Computed values

Formula, Space group, Theory, Result
cobalt disulfide, "C2/m, No. 12", r2SCAN meta-GGA, "electrons per atom (filled shells, Co 3d) 7.7; band centre from the Fermi level (filled shells, Co 3d) -2.50 eV; electrons per atom (filled shells, S 3p) 4.3; band centre from the Fermi level (filled shells, S 3p) -4.71 eV"
TlMnSe2O8, "C2/m, No. 12", r2SCAN meta-GGA, "electrons per atom (filled shells, Se 4p) 1.4; band centre from the valence band top (filled shells, Se 4p) -6.63 eV; electrons per atom (filled shells, O 2p) 4.9; band centre from the valence band top (filled shells, O 2p) -3.59 eV"
GaPt2Se3, "P-3m1, No. 164", r2SCAN+rVV10, "electrons per atom (filled shells, Pt 5d) 8.6; band centre from the Fermi level (filled shells, Pt 5d) -4.34 eV; electrons per atom (filled shells, Ga 4s) 1.6; band centre from the Fermi level (filled shells, Ga 4s) -5.70 eV; electrons per atom (filled shells, Ga 4p) 1.5; electrons per atom (filled shells, Se 4p) 4.3"
UCsPo2, "P6_3/mmc, No. 194", r2SCAN+rVV10, "electrons per atom (filled shells, Po 6p) 4.7; band centre from the valence band top (filled shells, Po 6p) -2.49 eV"
ZnPtIr2Sc4, "R-3m, No. 166", r2SCAN meta-GGA, "electrons per atom (filled shells, Sc 3d) 1.9; band centre from the Fermi level (filled shells, Sc 3d) -2.76 eV; electrons per atom (filled shells, Ir 5d) 8.1; band centre from the Fermi level (filled shells, Ir 5d) -2.99 eV; electrons per atom (filled shells, Pt 5d) 8.9; band centre from the Fermi level (filled shells, Pt 5d) -4.10 eV"
Ba4Pb2Zn4B14O31, P1, r2SCAN meta-GGA, "electrons per atom (filled shells, Zn 3d) 9.9; band centre from the valence band top (filled shells, Zn 3d) -4.13 eV; electrons per atom (filled shells, B 2p) 1.1; band centre from the valence band top (filled shells, B 2p) -5.23 eV; electrons per atom (filled shells, O 2p) 5.0; band centre from the valence band top (filled shells, O 2p) -3.17 eV"
FeCuF5, "P-1, No. 2", r2SCAN+U, "electrons per atom (filled shells, Cu 3d) 9.1; band centre from the valence band top (filled shells, Cu 3d) -2.13 eV; electrons per atom (filled shells, Fe 3d) 5.5; band centre from the valence band top (filled shells, Fe 3d) -4.97 eV; electrons per atom (filled shells, F 2p) 5.7; band centre from the valence band top (filled shells, F 2p) -2.27 eV"
Sc3Y13, "Amm2, No. 38", r2SCAN meta-GGA, "electrons per atom (filled shells, Y 4d) 2.1; band centre from the Fermi level (filled shells, Y 4d) -0.99 eV; electrons per atom (filled shells, Sc 3d) 1.7; band centre from the Fermi level (filled shells, Sc 3d) -0.81 eV"